Sr4As2O (space group I4/mmm) by r2SCAN+rVV10 -> NN Sr–O separation 2.41 Å, NN Sr–As separation 3.11 Å
Ir2LaGeSi (space group I4mm) by r²SCAN -> Drude plasma energy 4.1 eV, root-mean-square Fermi velocity 0.63 ×10⁶ m/s, ω_log 17 meV, α²F(ω)/ω-weighted RMS phonon energy 22 meV, λ⟨ω²⟩ 120 meV², phonon energy at which the cumulative electron-phonon coupling λ(ω) reaches half its total 15 meV
Sn2Ru3Nb2 (space group R3m), positive charge carriers (holes) by r2SCAN+SOC (remark: The undoped crystal's own electrons and holes change the coefficient by 10 μV/K or more up to 10¹⁸ per cm³ at 300 K, up to 10¹⁹ at 600 K and up to 10²⁰ at 900 K, and the second set's often at heavier doping and lower temperature too. Those values, of which some even have their sign reversed, hang on the gap, and on giving electrons and holes the same relaxation time. HSE06 gives these bands a gap of 0.69 eV) -> thermopower S with 1e+18 carriers/cm³ at 600 K -92 uV/K, thermopower S with 1e+19 carriers/cm³ at 600 K 145 uV/K, thermopower S with 1e+20 carriers/cm³ at 600 K 266 uV/K, thermopower S with 1e+21 carriers/cm³ at 600 K 106 uV/K
Fe3Si2O8 (space group P21/c) by r2SCAN+U and HSE06 -> high-frequency relative permittivity 3.89, ionic contribution to the dielectric constant 6.99, refractive index 1.97, birefringence δ 0.038, below-bandgap Fresnel reflectance 0.107, electronic polarizability 16.8 Å³ per formula unit
LaYAs2O8 (space group I-4) by r²SCAN -> La-projected ⟨ω_ph⟩ 146 cm-1, Y-projected ⟨ω_ph⟩ 168 cm-1, As-projected ⟨ω_ph⟩ 331 cm-1, O-projected ⟨ω_ph⟩ 459 cm-1
WMoTeSeS2 (space group P3m1), at 600 K by r2SCAN+rVV10 (remark: metallic, and in good metals electrons carry most of the heat; the lattice part leaves out scattering by electrons, so may be too high) -> κ_L along a in a single 100 nm grain 18 W/(m K), b-axis lattice thermal conductivity of a single 100 nm grain 18 W/(m K), c-axis κ_ph within one 100 nm crystallite 0.17 W/(m K)
AlGeS (space group R-3m), positive charge carriers (holes) by HSE06+SOC -> largest ratio of power factor to scattering time at room temperature with a thermopower of at least 100 μV/K in magnitude 4.2 ×10¹⁰ W/(m K² s), largest ratio of power factor to scattering time at 600 K with a thermopower of at least 100 μV/K in magnitude 11 ×10¹⁰ W/(m K² s)
SnZnCu2SeS3 (space group P1) by r2SCAN+SOC (remark: The undoped crystal's own electrons and holes change the coefficient by 10 μV/K or more up to 10¹⁹ per cm³ at 600 K and up to 10¹⁹ at 900 K, and the second set's often at heavier doping and lower temperature too. Those values, of which some even have their sign reversed, hang on the gap, and on giving electrons and holes the same relaxation time. r2SCAN usually makes a gap too narrow. HSE06 gives these bands a gap of 1.16 eV) -> thermopower S (undoped, best-conducting direction, 300 K) -329 uV/K, thermopower S (undoped, best-conducting direction, 600 K) -171 uV/K, thermopower S (undoped, best-conducting direction, 900 K) -114 uV/K, thermoelectric power of the undoped crystal along its second-best conducting axis at room temperature -495 uV/K, thermoelectric power of the undoped crystal along its second-best conducting axis at 600 K -222 uV/K, thermoelectric power of the undoped crystal along its second-best conducting axis at 900 K -148 uV/K
Sc5AsS4 (space group Immm) by r²SCAN -> TCR at room temperature 0.36 % per K, volume resistivity at 77 K 4.8 μΩ-cm, ρ_wire (8 nm, 300 K, best of three axes) 41 μΩ-cm, current-weighted carrier mean free path ℓ (300 K) 3.8 nm, Drude relaxation time at room temperature 5.2 fs, carrier thermal conductivity at room temperature according to the Wiedemann–Franz law 23 W/(m K)
TlMgY (space group P-62m) by HSE06+SOC -> intrinsic carrier concentration at room temperature 1.6e+20 cm⁻³, intrinsic carrier concentration at 600 K 2e+20 cm⁻³, intrinsic carrier concentration at 900 K 2.7e+20 cm⁻³
La5B4N9 (space group Pbcm) by r²SCAN -> N rms displacement from equilibrium along a, ⟨u_a²⟩^(1/2), at 298 K 0.078 Å, RMS atomic displacement (N, b axis, 298 K) 0.089 Å, rms thermal displacement of N atoms parallel to c at 298 K 0.095 Å
MoTe2 (space group P-6m2), positive charge carriers (holes) by r2SCAN+SOC (remark: The undoped crystal's own electrons and holes change the coefficient by 10 μV/K or more up to 10¹⁹ per cm³ at 900 K, and the second set's often at heavier doping and lower temperature too. Those values hang on the gap, and on giving electrons and holes the same relaxation time. r2SCAN usually makes a gap too narrow. HSE06 gives these bands a gap of 1.25 eV) -> thermopower S with 1e+18 carriers/cm³ at room temperature 512 uV/K, thermopower S with 1e+19 carriers/cm³ at room temperature 316 uV/K, thermopower S with 1e+20 carriers/cm³ at room temperature 143 uV/K, thermopower S with 1e+21 carriers/cm³ at room temperature 48 uV/K